Computed values

## AsLaNi [P6$_{3}$/mmc]
HSE06 hybrid DFT results
formation energy per atom: -1.25 eV/atom

## Mg2PtPd [P4/mmm]
HSE06 hybrid DFT results
formation energy per atom: -0.93 eV/atom